DFT results

HISS gives the (100) surface of In4AlSb5 (I-4m2) (6.9 Å film) a calculated minimum direct energy gap of 1.243 eV.
HSE12+SOC predicts that the (11-20) surface of InAl3P2As2 (R3m) (6.0 Å film) has a calculated minimum direct energy gap of 1.360 eV.
hybrid DFT (HSE06) gives the (0 0 1) surface of CsBH4 (caesium borohydride) (F-43m) (7.2 Å film) a calculated minimum direct energy gap of 6.612 eV.
DFT-PBEsol predicts that the Sn4AuRb3 (1 0 0) surface (Pmmn) (17.7 Å film) (remark: doubtful: the gap is so narrow that the bands may be crossed or inverted) has a calculated minimum direct energy gap of 0.149 eV.
HISS gives Pb4GeTe5 (I4) a calculated minimum direct energy gap of 1.379 eV and an orientationally averaged effective hole mass (harmonic average) of 0.165 m₀.
Experiment gives MgO (Fm-3m) a band gap of 7.83 eV. DFT (LDA) predicts that MgO (magnesia) (P6_3mc) has a calculated minimum direct energy gap of 3.530 eV.
DFT (LDA) gives the Bi2AgS3Cl (0 1 0) surface (P2_1/m) (9.9 Å film) a calculated minimum direct energy gap of 1.181 eV.
HSE12s gives AlIn2P3 (Cmc2_1) a calculated minimum direct energy gap of 2.103 eV.
hybrid DFT (HSE06) gives the ordered NaNbSe1.5S0.5 (11-20) surface (P3m1) (5.2 Å film) a calculated minimum direct energy gap of 0.720 eV.
hybrid DFT (HSE06) gives ordered Rb0.5K0.5ZnP (P-3m1) a calculated minimum direct energy gap of 1.500 eV.
hybrid DFT (HSE06) predicts that laurionite-type BaHOCl has a calculated minimum direct energy gap of 6.670 eV.
hybrid DFT (HSE06) predicts that the ordered Ga0.25Al0.75P0.5Sb0.5 (0 1 0) surface (Cm) (4.1 Å film) has a calculated minimum direct energy gap of 2.521 eV.
r²SCAN+rVV10 gives NbHfAlO6 (P4_2nm) a calculated minimum direct energy gap of 2.949 eV.
vdW-DF3-opt1 gives the (001) surface of TlZnCl3 (C2/m) (9.7 Å film) a calculated minimum direct energy gap of 4.148 eV.
In the lab, bulk BaO (NaCl type, Fm-3m) shows a smallest direct gap of 3.98 eV (single crystal, 2 K, direct gap at X point). hybrid DFT (HSE06) gives the B8 barium monoxide (10-10) surface (13.0 Å film) a calculated minimum direct energy gap of 1.771 eV.
HSE06+D3 gives a free-standing 2D crystal of Sn3S4Se2 (R3) (2 layers) a calculated minimum direct energy gap of 2.201 eV.